Computed values

the elementary step Mo(C6H6)(CO)3* + * → Mo(CO)3* + C6H6* on Mo(110) was studied in r²SCAN+rVV10//rev-vdW-DF2 (remark: this method puts whole depositions too far uphill), where its reaction energy at infinite separation of the adsorbed species equals -0.88 eV.